| Crystal | Symmetry | Case | Method | Remark | Result |
|---|---|---|---|---|---|
| LaCrF₆ | #225 | (001) surface plane, 4.2 Å thick film | r²SCAN+SOC | doubtful: it includes the strain energy of another functional's geometry | γ_surf 0.69 J/m2 |
| Mg4Zn4S5Se3 | P3m1 | In substituting for Zn (site 4 of 4), 1 in 12 | DD-r²SCANH | doubtful: a missing or small moment may come from starting with too little spin, or none | calculated largest Eg near the Fermi energy 2.637 eV; calculated HOMO-LUMO gap 0.000 eV; total spin moment ms of the cell 0.000 μ_B; maximum local spin moment 0.023 μ_B |